Calculated properties

r²SCAN+rVV10 run on Bi8Se3 [R-3m], (0001) surface, ending in Bi over Bi and Se and, on the other side, ending in Bi over Bi, Bi, Bi and Se finished: surface energy γ̄ (mean of top and bottom surfaces) = 0.27 J/m2, mean direction-averaged surface stress (tensile positive) = 0.8 N/m
r²SCAN run on Al2CuIr [Cmme], (001) slab, 2 Cu termination above Al and, on the other side, Al termination above Ir finished: surface energy γ̄ (mean of top and bottom surfaces) = 2.15 J/m2, mean direction-averaged surface stress (tensile positive) = 1.2 N/m